Calculated properties

| crystal | space group | case | theory | remark | ZPE-uncorrected E_bind(Cl_i–vacancy) with attraction taken as positive [eV] | Cl–vacancy binding energy (relative to interstitial Cl, positive for attraction, with r2SCAN ZPE correction) [eV] |
|---|---|---|---|---|---|---|
| cubic CoSi | P213 | chlorine trapped by the silicon vacancy, 7 Co and 3 Si around the chlorine atom | RPBE on rescaled r2SCAN geometries | not checked against measurements; the small cell strains the interstitial, raising its energy | 6.28 | 6.31 |
| hexagonal Ti2AlC | P63/mmc | chlorine trapped by the carbon vacancy, Cl in 6-fold Ti coordination | RPBE on rescaled r2SCAN geometries | not checked against measurements | 2.12 | 2.10 |